Computed values

Crystal, Space group, measured, Functional, Remark, Result
wurtzite BP, P6_3mc, "BP (zincblende, F-43m): hole mobility = 500 cm²/(V s) (300 K, heavy holes)", PBEsol on HSE06 bands + SOC, -, "hole drift mobility μ_p (∥ c, T = 300 K) 1647 cm² V⁻¹ s⁻¹"
ZnSiN2, R3m, -, PBEsol on HSE06 bands + SOC, doubtful, "hole drift mobility μ_p (∥ c, T = 300 K) 11.58 cm² V⁻¹ s⁻¹; mobility of holes along the normal to the strained plane at T = 300 K 11.58 cm² V⁻¹ s⁻¹"
B2NP, P3m1, -, PBEsol on HSE06 bands + SOC, -, "hole drift mobility μ_p (∥ c, T = 300 K) 292.9 cm² V⁻¹ s⁻¹"
BAlP2, P-4m2, -, PBEsol on HSE06 bands + SOC, doubtful, "hole drift mobility μ_p (∥ c, T = 300 K) 393.3 cm² V⁻¹ s⁻¹"
wurtzite BeS, P63mc, -, PBEsol on HSE06 bands + SOC, -, "hole drift mobility μ_p (∥ c, T = 300 K) 128.3 cm² V⁻¹ s⁻¹"